TiO<sub>2</sub> (No. 152) (-0.5% uniaxial strain parallel to [11-20]) was studied in GGA-PBE, where its total energy per atom referenced to zero strain equals 0.072 meV/atom and its applied uniaxial stress (σ > 0 for tension) equals -0.250 GPa.
Within PBE+D3(BJ), TaTiS2Se2 (C2/m) (-1.5% biaxial strain in the (100) plane) is found to have an electronic density of states near the Fermi level (within about 0.2 eV) of 0.410 states/eV per atom, a total energy per atom referenced to zero strain of 5.229 meV/atom and an average in-plane stress (σ<sub>xx</sub> + σ<sub>yy</sub>)/2 (tensile > 0) of -2.765 GPa.